| Compound | Theory | Remark | log₁₀(k_−1/s⁻¹), reverse step, per site with θ = 1 for each reacting adsorbate, T = 300 °C |
|---|---|---|---|
| loss of one O atom from adsorbed CO2 to the Si/Ti-terminated Ti5Si3(0001) surface, leaving CO* and O* | harmonic transition-state theory on r2SCAN+rVV10//rev-vdW-DF2 | the same calculation in rev-vdW-DF2 missed its lab check on barriers; run without spin, with rev-vdW-DF2's change with spin added; the program warned about an electronic state; an adsorbed atom has sunk below the surface; the saddle is mainly another motion than the bond's breaking | -19.4 |